DFT results

* defect complex of C_O and H near the interface of amorphous SiO2 on amorphous InGaZnO4, distance from interface 1 into the amorphous SiO2: 1.2 Å: HISS (remark: one site in one model; includes a wider rearrangement of the stack; not checked against measurements) binding energy with respect to atomic H (positive = exothermic binding) at EF = EC of amorphous InGaZnO4 4.52 eV